With WC, we obtain for BeHfSi (space group P6₃/mmc, no. 194) an atomic volume of 14 A^3/atom.

With DFT (PBEsol), we obtain for TiSiO4 (space group P2) (+3% shear strain between [100] and [001]) (remark: doubtful) a hole effective mass (harmonic mean over directions) of 2.764 mₑ.

Calculations on InB₇N₈ (space group Amm2, no. 38) (under an applied pressure of 2 GPa) with PBE0@PBE yield a calculated band-gap energy of 3.2 eV.

Calculations on CoNi₃Si₄ (space group Pm, no. 6) (ε_biax = -1.5% in the (010) plane) with DFT (PBEsol) yield a longest Co–X distance (X = first-shell neighbor) of 2.328 Å and a strain perpendicular to the (010) plane of 2.681 %.